DFT results

[DFT (LDA)] B2 AlNi [#221], Zn_Al, 6.25% Zn-doped: density of states N(E) averaged over approximately E_F ± 0.4 eV = 0.454 states/eV per atom
[hybrid DFT (HSE06)] YbBr2 (0 0 1) [#58], 10.6 Å slab (remark: 4f levels left out): CBM depth below vacuum = 1.95 eV
[DFT (r2SCAN)] PdNi5PtGe4 [P3m1], neutral Ni vacancy (next to 6 Ge, 4 Ni and 1 Pt), 33-atom cell: density of states N(E) averaged over approximately E_F ± 0.4 eV = 0.500 states/eV per atom
[PBEsol+DMFT] Co5Fe4 (1 0 0) [#139], 8.4 Å slab: maximum PM-phase persistent d-shell moment = 2.794 μB, highest instantaneous on-site magnetic moment of the d electrons = 2.928 μB
[DFT (r2SCAN)] Cr12IrRh3 [Fm-3]: mean atomic volume = 12.1 A^3/atom
[HSE06@PBE] Cd4TeSe3 [#215]: calculated VBM–CBM gap = 1.22 eV
[DFT (r2SCAN)] Cd3Mg3S5Se [#6], neutral V_Cd (next to 3 S and 1 Se), 24-atom host supercell: average nearest-neighbor outward relaxation at the defect site = -0.026 Å, maximum change in position of a host atom = 0.080 Å
[r2SCAN+rVV10] Nb5Se4 [#87], Zn_Nb (7-fold site), 1 in every 15 substituted (remark: doubtful: it includes the strain energy of another functional's geometry): substitutional energy = 1.29 eV
[DFT (PBEsol)] CuAuBa2 (11-20) [#160], 6.8 Å slab: electron work function = 2.67 eV
[DFT (r2SCAN)] Pt4B (0001) [#166], 10.5 Å slab: electron work function = 5.46 eV
[optB86b-vdW] Ni7V [#187], neutral antisite vanadium on the Ni sublattice (site 1 of 3), 24-atom host supercell: density of states N(E) averaged over approximately E_F ± 0.4 eV = 1.272 states/eV per atom
[DFT (LDA)] Cd2Sn3ZnO6 [Cm], neutral Cu interstitial, 24-atom cell (remark: doubtful): calculated largest spacing between adjacent energy levels near the Fermi level = 0.261 eV